DFT results

crystal, system, method, remark, result
amorphous In-Ga-Zn-O (In:Ga:Zn = 1:3:2), "O atom (bonded to 2 Ga and 1 Zn; 3.83 Å from the defect) at an O vacancy holding one H (charge -1; as H on metal; the missing O was bonded to 1 Ga and 3 Zn; nearest metals Ga at 1.6 Å, Zn at 1.6 Å, Ga at 2.0 Å, Ga at 3.2 Å and Ga at 3.3 Å)", DFT (r2SCAN), "not checked against measurements; a learned potential made the glass; it may ionize in a larger cell; metals trap two of the electrons, and in HSE06 such forms are almost never as stable as charge +1; without the cell's charged background, about 0.2 eV higher per unit of positive charge; with the core hole its sign may differ", "O 1s binding energy shift without final-state effects, relative to the O average in the defect-free film -0.32 eV; O 1s binding energy shift in the initial-state approximation, relative to the same atom without the defect -0.11 eV"
oxidation of the Ga–P bond in GaP (modeled as the cluster Ga(OH)2(H2O)-PH2) by H2O2 together with H3O⁺ in water, "3 further explicit waters, etchant at 1 mol/L, its parts already together, multistep oxidation", ωB97M-V/C-PCM//B3LYP-D4, this method missed its lab check; includes the metal's uptake of water; the metal may hold too few waters, "ΔG of the reactant complex vs. separated reactants (25 °C) -43.8 kJ mol⁻¹; Gibbs energy of the first intermediate relative to the separated reactants (with the bond whole and no new group other than water on the metal after the oxidant has split, 25 °C) -370.8 kJ/mol; relative free energy of the second transition structure (H transfer) at 25 °C, with the sum of the isolated reactants set to zero -362.2 kJ mol⁻¹; Gibbs energy of the second intermediate relative to the separated reactants (with the bond whole and no new group other than water on the metal after the oxidant has split, 25 °C) -368.3 kJ/mol; TS3 free energy referenced to the free reactants (Ga-O bond making, 25 °C) -356.3 kJ mol⁻¹; Gibbs energy of the third intermediate relative to the separated reactants (with the bond whole and a new group other than water on the metal after the oxidant has split, 25 °C) -377.0 kJ/mol"
wurtzite AlN co-doped with Mg (12.5% of cation sites) and Ti (12.5% of cation sites), "stress-free, one quasi-random Al36Mg6Ti6N48 cell", hybrid DFT (HSE06), the same calculation in r2SCAN+rVV10 missed its lab check, electromechanical coupling coefficient k_t² 12.0 %
β-Si3N4(0001) with 6.0 OH and 6.0 NH per nm², "reaction O-H* + Hf(NMe2)4 → O-Hf(NMe2)3* + HNMe2 (Hf(NMe2)4 = tetrakis(dimethylamido)hafnium) at a full inhibitor layer of (dimethylamino)trimethylsilane (bound by SiMe3(NMe2) + H* → SiC3H9* + C2H7N; 2.0 per nm²), less one molecule per cell,, 1.50 nm² cell, gas at 10 Pa", transition-state theory on HSE06-D3(BJ)//r²SCAN+rVV10, "not checked against measurements; from a constrained structure, not a true saddle; the slab has a lower form; with estimated vibrations", "Arrhenius activation energy for reaction from the adsorbed state (250 °C) 0.15 eV; log10 k_fwd (k_fwd in s⁻¹, adsorbed reactant) at 250 °C 11.7; log kb (base 10, backward reaction, s⁻¹) at 250 °C 4.7; log10 of the reaction probability at 250 °C 0.0"